DFT results

* Pt2Pd3K4Cs6C10 (C2/m, No. 12): DFT (r2SCAN) lattice thermal conductivity along the most conductive direction at room temperature (BTE, r2SCAN) 6.68 W/m·K
* Rb2PtC2 (P4122), temperature: 300: DFT (r2SCAN) lattice thermal conductivity along the most conductive direction at room temperature (BTE, r2SCAN) 6.19 W/m·K, average lattice thermal conductivity κ_L at room temperature without isotope scattering (Boltzmann transport equation, r2SCAN) 4.42 W/m·K, proportion of heat-carrying phonon scattering due to four-phonon interactions in an r2SCAN BTE calculation at room temperature 18.4 %, r2SCAN BTE mean free path Λ_50 at 50% thermal conductivity accumulation at room temperature 11.0 nm, BTE-calculated LTC along the a axis at room temperature using r2SCAN 6.19 W/m·K, κ_ph(300 K) parallel to b from the Peierls–Boltzmann equation at the r²SCAN level 6.19 W/m·K
* AuCu2AgDy4Sr4Te6Se6 (Pm, No. 6): r²SCAN+rVV10 lattice thermal conductivity along the most conductive direction at room temperature (BTE, r2SCAN) 0.98 W/m·K
* MgTe (F-43m), temperature: 300: DFT (r2SCAN) lattice thermal conductivity along the most conductive direction at room temperature (BTE, r2SCAN) 18.10 W/m·K, average lattice thermal conductivity κ_L at room temperature without isotope scattering (Boltzmann transport equation, r2SCAN) 19.19 W/m·K, proportion of heat-carrying phonon scattering due to four-phonon interactions in an r2SCAN BTE calculation at room temperature 18.7 %, r2SCAN BTE mean free path Λ_50 at 50% thermal conductivity accumulation at room temperature 124.6 nm, BTE-calculated LTC along the a axis at room temperature using r2SCAN 18.10 W/m·K, κ_ph(300 K) parallel to b from the Peierls–Boltzmann equation at the r²SCAN level 18.10 W/m·K
* GaAl3As4 (P-43m): DFT (r2SCAN) lattice thermal conductivity along the most conductive direction at room temperature (BTE, r2SCAN) 48.58 W/m·K
* HoOs3IrP12 (R-3), temperature: 300: DFT (r2SCAN) (remark: without scattering by electrons) lattice thermal conductivity along the most conductive direction at room temperature (BTE, r2SCAN) 4.02 W/m·K, average lattice thermal conductivity κ_L at room temperature without isotope scattering (Boltzmann transport equation, r2SCAN) 4.07 W/m·K, BTE-calculated LTC along the a axis at room temperature using r2SCAN 3.96 W/m·K, κ_ph(300 K) parallel to b from the Peierls–Boltzmann equation at the r²SCAN level 3.96 W/m·K, lattice thermal conductivity κ_L in the c direction at room temperature from the phonon BTE with the r2SCAN functional 4.02 W/m·K
* BeCu2SiS4 (I-42m, No. 121): DFT (r2SCAN) lattice thermal conductivity along the most conductive direction at room temperature (BTE, r2SCAN) 10.45 W/m·K, r2SCAN isotope effect P = (κ_pure − κ_nat)/κ_nat on the lattice thermal conductivity at room temperature 1.0 %
* gallium aluminum phosphide GaAl4P5 (Imm2, No. 44): r²SCAN+rVV10 lattice thermal conductivity along the most conductive direction at room temperature (BTE, r2SCAN) 55.53 W/m·K
* HgAsP (Pna21), temperature: 300: DFT (r2SCAN) lattice thermal conductivity along the most conductive direction at room temperature (BTE, r2SCAN) 1.36 W/m·K, average lattice thermal conductivity κ_L at room temperature without isotope scattering (Boltzmann transport equation, r2SCAN) 1.09 W/m·K, proportion of heat-carrying phonon scattering due to four-phonon interactions in an r2SCAN BTE calculation at room temperature 19.3 %, r2SCAN BTE mean free path Λ_50 at 50% thermal conductivity accumulation at room temperature 70.2 nm, BTE-calculated LTC along the a axis at room temperature using r2SCAN 1.06 W/m·K, κ_ph(300 K) parallel to b from the Peierls–Boltzmann equation at the r²SCAN level 0.85 W/m·K
* AlNa2K3Ge2S8 (P1, No. 1), temperature: 300: DFT (r2SCAN) lattice thermal conductivity along the most conductive direction at room temperature (BTE, r2SCAN) 0.65 W/m·K, average lattice thermal conductivity κ_L at room temperature without isotope scattering (Boltzmann transport equation, r2SCAN) 0.51 W/m·K, proportion of heat-carrying phonon scattering due to four-phonon interactions in an r2SCAN BTE calculation at room temperature 17.1 %, r2SCAN BTE mean free path Λ_50 at 50% thermal conductivity accumulation at room temperature 5.9 nm, BTE-calculated LTC along the a axis at room temperature using r2SCAN 0.47 W/m·K, κ_ph(300 K) parallel to b from the Peierls–Boltzmann equation at the r²SCAN level 0.51 W/m·K
* MgPtO3 (R-3), temperature: 300: DFT (r2SCAN) lattice thermal conductivity along the most conductive direction at room temperature (BTE, r2SCAN) 24.80 W/m·K, average lattice thermal conductivity κ_L at room temperature without isotope scattering (Boltzmann transport equation, r2SCAN) 21.33 W/m·K, proportion of heat-carrying phonon scattering due to four-phonon interactions in an r2SCAN BTE calculation at room temperature 4.3 %, r2SCAN BTE mean free path Λ_50 at 50% thermal conductivity accumulation at room temperature 74.3 nm, BTE-calculated LTC along the a axis at room temperature using r2SCAN 24.80 W/m·K, κ_ph(300 K) parallel to b from the Peierls–Boltzmann equation at the r²SCAN level 24.80 W/m·K
* Be2PO3N (P21/m), temperature: 300: DFT (r2SCAN) lattice thermal conductivity along the most conductive direction at room temperature (BTE, r2SCAN) 88.10 W/m·K, average lattice thermal conductivity κ_L at room temperature without isotope scattering (Boltzmann transport equation, r2SCAN) 47.66 W/m·K, proportion of heat-carrying phonon scattering due to four-phonon interactions in an r2SCAN BTE calculation at room temperature 4.0 %, r2SCAN BTE mean free path Λ_50 at 50% thermal conductivity accumulation at room temperature 75.2 nm, BTE-calculated LTC along the a axis at room temperature using r2SCAN 28.65 W/m·K, κ_ph(300 K) parallel to b from the Peierls–Boltzmann equation at the r²SCAN level 88.10 W/m·K
* Mg2InO5B (P2/m, No. 10), temperature: 300: DFT (r2SCAN) lattice thermal conductivity along the most conductive direction at room temperature (BTE, r2SCAN) 13.67 W/m·K, average lattice thermal conductivity κ_L at room temperature without isotope scattering (Boltzmann transport equation, r2SCAN) 9.81 W/m·K, proportion of heat-carrying phonon scattering due to four-phonon interactions in an r2SCAN BTE calculation at room temperature 9.0 %, r2SCAN BTE mean free path Λ_50 at 50% thermal conductivity accumulation at room temperature 25.7 nm, BTE-calculated LTC along the a axis at room temperature using r2SCAN 4.86 W/m·K, κ_ph(300 K) parallel to b from the Peierls–Boltzmann equation at the r²SCAN level 13.67 W/m·K
* magnesium vanadium oxide Mg3V2O8 (Cmce, No. 64): DFT (r2SCAN) lattice thermal conductivity along the most conductive direction at room temperature (BTE, r2SCAN) 10.59 W/m·K, r2SCAN isotope effect P = (κ_pure − κ_nat)/κ_nat on the lattice thermal conductivity at room temperature 0.5 %
* Si11As7 (P2/m, No. 10), temperature: 300: DFT (r2SCAN) lattice thermal conductivity along the most conductive direction at room temperature (BTE, r2SCAN) 50.11 W/m·K, average lattice thermal conductivity κ_L at room temperature without isotope scattering (Boltzmann transport equation, r2SCAN) 24.45 W/m·K, proportion of heat-carrying phonon scattering due to four-phonon interactions in an r2SCAN BTE calculation at room temperature 8.0 %, r2SCAN BTE mean free path Λ_50 at 50% thermal conductivity accumulation at room temperature 221.5 nm, BTE-calculated LTC along the a axis at room temperature using r2SCAN 13.49 W/m·K, κ_ph(300 K) parallel to b from the Peierls–Boltzmann equation at the r²SCAN level 50.11 W/m·K
* ZnAg2SiTe4 (I-4, No. 82), temperature: 300: DFT (r2SCAN) lattice thermal conductivity along the most conductive direction at room temperature (BTE, r2SCAN) 1.25 W/m·K, average lattice thermal conductivity κ_L at room temperature without isotope scattering (Boltzmann transport equation, r2SCAN) 1.26 W/m·K, proportion of heat-carrying phonon scattering due to four-phonon interactions in an r2SCAN BTE calculation at room temperature 22.5 %, r2SCAN BTE mean free path Λ_50 at 50% thermal conductivity accumulation at room temperature 63.9 nm, BTE-calculated LTC along the a axis at room temperature using r2SCAN 1.25 W/m·K, κ_ph(300 K) parallel to b from the Peierls–Boltzmann equation at the r²SCAN level 1.25 W/m·K